First-principles data

| compound | space group | system | theory | remark | result | expt. |
|---|---|---|---|---|---|---|
| BAl6Sb6As | #160 | - | PBEsol | - | ΔEf 0.0 eV per atom | - |
| As4S3O | #1 | - | rVV10 | - | mass density 3.760 g/cm³; average nearest-neighbour interatomic distance 2.160 Å; cell parameter a 5.472 Å; lattice constant b 5.498 Å; cell length c 6.627 Å; average distance from S to its 2 nearest neighbors 2.336 Å | - |
| LiAg2AlF6 | #225 | - | PBEsol+D3(BJ) | - | computed direct gap Eg,dir 2.415 eV | - |
| K4CdP2 | #166 | - | PBEsol | - | computed band-gap energy 0.9 eV | - |
| Pb5S4Se | #139 | - | PBEsol | - | mean atomic volume 26 Å³ per atom | - |
| Y3ScO6 | #148 | under uniaxial strain of +2% in the [11-20] direction | r²SCAN+D3(BJ) | - | strain energy per atom 3.306 meV/atom; stress along the uniaxial loading direction (positive for tension) 3.797 GPa | - |
| Y2Pt3CuAl2 | #156 | - | HSE06 | - | computed band-gap energy 0.0 eV | - |
| Mg3AuAg2 | #123 | - | MS-PBEl | - | mean atomic volume 18 Å³ per atom | - |
| GaAlN2 | P2/m | - | r²SCAN | without LO-TO splitting | top zone-centre optical mode 751 cm^-1 | - |
| KTl2NbSe4 | #121 | - | PBEsol | - | me* 0.91 mₑ | - |
| LaFe2Si | #166 | - | MACE-MPA-0 (machine-learned potential) | - | elastic stiffness constant C44 16.17 GPa; Poisson's ratio (Voigt–Reuss–Hill average) 0.310; vL (polycrystal) 4.615 km s⁻¹; speed of sound (shear waves, polycrystal) 2.420 km s⁻¹; elastic Debye temperature θD 304.1 K | - |
| Ca2IrH5 | #107 | at the lattice parameters of Sr2IrH5 | HSE06 | - | lowest zone-centre optic mode frequency (negative when imaginary) 102.9 cm^-1 | - |
| BaZrF6 | #225 | - | LDA | - | compression modulus 52 GPa | - |
| TiHfNbIr | F-43m | - | r²SCAN | - | dimensionless electron–phonon coupling λel-ph 0.584; electronic mean free path ℓ at room temperature 3.830 nm | - |
| In2Ga2PAs3 | P3m1 | at 6 GPa | rMS-RPBEl | - | mean atomic volume 23 Å³ per atom | - |
| MnAlSi | #107 | - | LDA+SOC | doubtful | mh* (harmonic average over directions) 1.075 mₑ | - |
| BaSr3O4 | #65 | - | MACE-MPA-0 (machine-learned potential) | - | mean atomic volume 19 Å³ per atom | - |
| Sn2GeSe3 | #156 | biaxially strained by +1.6% in the (11-20) plane | SOGGA11 | doubtful | strain energy per atom 3.569 meV/atom; average in-plane normal stress (+ tensile, − compressive) 1.682 GPa | - |
| GaAlB2P4 | #38 | under biaxial strain of -3% in the (001) plane, other dimensions fixed | r²SCAN | without LO-TO splitting | top zone-centre optical mode 717 cm^-1 | - |
| CuSi | Immm | at 10 GPa | HSE06 | without LO-TO splitting | top zone-centre optical mode 485 cm^-1 | - |
| Ba2Ag5SbSe5S | #8 | - | BEEF-vdW | - | ΔEf -0.7 eV per atom | - |
| C5Ge4Si3 | #156 | - | r²SCAN | - | mass density 4.742 g/cm³; average nearest-neighbour interatomic distance 1.991 Å; cell parameter a 3.047 Å; cell length c 18.93 Å; average nearest-neighbor distance at the 4-coordinate C site 1.850 Å | - |
| Heusler TiCo2Al | - | biaxially strained by +1.2% in the (001) plane | r²SCAN | - | mean atomic volume 12 Å³ per atom | - |
| BaGaBi | P3m1 | - | PBEsol | doubtful: the gap is so narrow that the bands may be inverted | me* 0.32 mₑ | - |
| Hf4IrAu | #123 | under uniaxial strain of +2% in the [001] direction | PBEsol | - | lowest zone-centre optic mode frequency (negative when imaginary) 64.25 cm^-1 | - |
| Ga5AlN4As2 | #156 | at the lattice parameters of Ga5AlN4P2 | r²SCAN | - | average nearest-neighbour interatomic distance 2.004 Å; average nearest-neighbor distance at the 4-coordinate As site 2.309 Å | - |
| TaPt | #123 | - | MS0 | - | density of states within about 0.2 eV of the Fermi energy 0.500 states/eV per atom; average Fermi velocity 6.586 10⁵ m/s | - |
| Al2Se2Te | I41md | - | PBEsol | - | static dielectric constant ε0 9 | - |
| ZnZr2Sn | #139 | at the lattice parameters of MgZr2Sn | r²SCAN | - | average nearest-neighbour interatomic distance 3.085 Å; average nearest-neighbor distance at the 12-coordinate Zn site 3.131 Å | - |
| Sr3Sc2O5S | #123 | - | LDA | - | direction-averaged optical dielectric constant 4.692; n∞ (orientational average) 2.166; birefringence Δn (ne − no) -0.011 | - |
| LiNbO3 | #99 | - | HSE06 | - | computed direct gap Eg,dir 4.203 eV | LiNbO3 (R3c): smallest direct gap = 3.8 eV (single crystal, optical absorption) |
| Ga7P2As5 | #160 | - | PET-OMAD-S (machine-learned potential) | - | GH 38.47 GPa; E_VRH 96.96 GPa; elastic stiffness constant C11 127.1 GPa; elastic stiffness constant C12 41.60 GPa; elastic stiffness constant C13 33.20 GPa; elastic stiffness constant C33 136.0 GPa | - |